r²SCAN+rVV10 gives the reaction Ru(tmm)(CO)3 → C7H5O3Ru* + H* (by C-H scission; Ru(tmm)(CO)3 = tricarbonyl(trimethylenemethane)ruthenium) at a full inhibitor layer of butanal (bound by butanal → C4H7O* + ½ H2; 3.8 per nm²), less one molecule per cell, on bare Ru(0001) (1.57 nm² cell) (remark: an unconfirmed saddle; the inhibitors move aside, over an unknown barrier) a C–H distance between the reacting atoms in the transition state of 1.46 angstrom, a H–Ru distance between the reacting atoms in the transition state of 1.66 angstrom and a C–Ru distance between the reacting atoms in the transition state of 2.09 angstrom.
r²SCAN+rVV10 gives the reaction HfCp(OMe)3 → C8H13HfO3* + H* (by C-H scission; HfCp(OMe)3 = (cyclopentadienyl)trimethoxohafnium) at a full inhibitor layer of acetic acid (bound by AcOH → C2H3O2* + ½ H2; 7.4 per nm²), less one molecule per cell, on bare (110) face of tungsten (surface cell area 1.48 nm²) a C–H distance between the reacting atoms in the transition state of 1.82 angstrom, a H–W distance between the reacting atoms in the transition state of 1.82 angstrom and a C–W distance between the reacting atoms in the transition state of 2.61 angstrom.